Crystal; System; Functional; Remark; Binding energy relative to the free atom (positive = bound) [eV]
one adsorbed Bi atom on the bare (100) surface of ZrN; not reacted with the substrate; RPBE; the same calculation in r2SCAN+rVV10 missed its lab check; 2.18
isolated Zn atom on bare Si(100) with tilted surface dimers in p(2×2) order; not reacted with the substrate; HSE06+D3(BJ)//r²SCAN+rVV10; the same calculation in r2SCAN+rVV10 missed its lab check; 1.31
single Co adatom on bare hexagonal La2O3(0001); not reacted with the substrate; HSE06+D3(BJ)//r²SCAN+rVV10; the same calculation in r2SCAN+rVV10 missed its lab check; 1.38
one adsorbed Mg atom on the bare (10-10) surface of AlN; not reacted with the substrate; PBEsol; the same calculation in r2SCAN+rVV10 missed its lab check; 1.44
isolated Pt atom on W(110) with a (2×1) O superstructure (1/2 ML, triply coordinated hollow sites); not reacted with the substrate; RPBE; the same calculation in r2SCAN+rVV10 missed its lab check; 4.71
one adsorbed In atom on an Pt(111) substrate; not reacted with the substrate; r²SCAN+rVV10; "this method missed its lab check; the program warned about an electronic state"; 4.17
isolated Zn atom on the clean (10-10) surface of wurtzite-phase ZnO; not reacted with the substrate; PBEsol; the same calculation in r2SCAN+rVV10 missed its lab check; 0.91
a single Mg adatom on α-cristobalite SiO2(101) with 2.4 OSiMe3 and 2.4 OH per nm²; unreacted with the surface; HSE06+D3(BJ)//r²SCAN+rVV10; "the same calculation in r2SCAN+rVV10 missed its lab check; an atom lies within the surface"; 0.45
single In adatom on bare CoSi2(111), ending in a Si-Co-Si trilayer; not reacted with the substrate; r²SCAN+rVV10; this method missed its lab check; 3.47
a single Sb adatom on bare InP(110); unreacted with the surface; HSE06+D3(BJ)//r²SCAN+rVV10; the same calculation in r2SCAN+rVV10 missed its lab check; 2.15
one adsorbed Nb atom on the bare (100) surface of TiC; not reacted with the substrate; PBEsol; "the same calculation in r2SCAN+rVV10 missed its lab check; the program warned about an electronic state"; 5.43
a single In adatom on monolayer MoTe2; unreacted with the surface; PBEsol; the same calculation in r2SCAN+rVV10 missed its lab check; 1.29
one adsorbed Zn atom on the bare (100) surface of MgO; not reacted with the substrate; r²SCAN+rVV10; this method missed its lab check; 0.30
a single Zn adatom on bare GaAs(110); unreacted with the surface; PBEsol; the same calculation in r2SCAN+rVV10 missed its lab check; 0.97
single Mg adatom on H/Ru(0001) (θ_H = 1 ML in fcc hollows); not reacted with the substrate; PBEsol; the same calculation in r2SCAN+rVV10 missed its lab check; 1.54
lone Sb adatom on an octahedrally coordinated (1T) HfS2 monolayer; not reacted with the substrate; rev-vdW-DF2; the same calculation in r2SCAN+rVV10 missed its lab check; 0.78
a single Sn adatom on monolayer MoSe2; unreacted with the surface; PBEsol; "the same calculation in r2SCAN+rVV10 missed its lab check; the program warned about an electronic state"; 1.13